Computed values

crystal & space group & system & method & remark & result \\
\hline
Cu₂GaRuSc₄(10-11) surface & R-3m & terminated by a half-occupied layer of Ga over Sc & DFT (r2SCAN) & - & E_surf 1.66 J/m² \\
alpha-Al₂O₃ & R-3c & Zn-for-Al substitution next to a Zr-for-Al substitution & hybrid DFT (HSE06) & - & binding energy of the complex (energy released on pairing) for Zn(Al)• + Zr(Al)• -> (Zn(Al)-Zr(Al))•• -0.17 eV; binding energy of the complex (energy released on pairing) for Zn(Al)× + Zr(Al)• -> (Zn(Al)-Zr(Al))• 0.28 eV; binding energy of the complex (energy released on pairing) for Zn(Al)′ + Zr(Al)• -> (Zn(Al)-Zr(Al))× 0.72 eV; binding energy of the complex (energy released on pairing) for Zn(Al)′ + Zr(Al)× -> (Zn(Al)-Zr(Al))′ 0.23 eV \\
In₂O₃Ti(100) surface & Pnma & terminated by O over O and In & r2SCAN+U & - & outward relaxation of surface O atoms relative to the slab center -0.01 Å \\
delafossite AgAlO₂ & R-3m & Ag self-interstitial, in equilibrium with the host's decomposition products & r2SCAN with HSE06 band edges & - & ΔE_f(q = +1) with the Fermi energy at the VBM 3.52 eV \\
Nd3Pt7Sb4 & C2/m & (100) surface, ending in NdPtSb over Sb & DFT (r2SCAN) & - & mean in-plane tensile surface stress 1.8 N/m \\
Hf3SiO8 & I-42m & Sm on Hf's site, site 2a at 0 0 0 & r2SCAN with HSE06 band edges & - & number of unpaired non-4f electrons (q = +1) 0.00; number of unpaired non-4f electrons (q = 0) 1; number of unpaired non-4f electrons (q = -1) 0.00 \\
Ge₁₀Sc₁₁ & I4/mmm & Ge–Sc antisite pair, charge: 0 & DFT (r2SCAN) & - & defect formation energy E_form of a closely spaced antisite pair 0.95 eV \\
La2O3 & - & Zn migration by the interstitial mechanism, hexagonal, charge +2 & RPA+ on HSE06's orbitals & The lowest form's or the saddle's largest moves, in the smaller cell and then in HSE06, add up to over 0.8 Å, so HSE06's value is less sure; this method missed its lab check & diffusion barrier in the (0 0 1) plane 0.34 eV \\
chalcopyrite BCuS₂ & - & Si-for-B substitution, growth conditions giving the lowest defect formation energy & r2SCAN with HSE06 band edges & - & defect formation energy E^f for a mid-gap Fermi level 1.56 eV \\
Na₂Ni(SO₄)₂·4H₂O(010) surface & P2₁/c & terminated by O over O, S (out of SO), OH, O (out of SO), H, OH and Na, from the bulk band edges & r2SCAN+U & - & ionization potential (IP) 9.20 eV \\
O₉Sr₄Ta₂ & P6₃/m & F-for-O substitution, atomic position 12i: 0.08, 0.35, 0.6 & r2SCAN with HSE06 band edges & - & spectral width of the emission at T = 300 K (h⁺ capture, initial q = 0) 0.75 eV \\
Ag2Ga2Se3S & C2 & Ga vacancy & r2SCAN with HSE06 band edges & - & number of singly occupied orbitals in the +2 charge state 1; number of singly occupied orbitals in the +1 charge state 0.00; number of singly occupied orbitals in the 0 charge state 1; number of singly occupied orbitals in the -1 charge state 0.00; number of singly occupied orbitals in the -3 charge state 0.00 \\